Computed values

DFT-PBEsol predicts that Co3 Nb1 Ni3 Ta1 in Amm2 has an atomic volume of 12 Å³ per atom.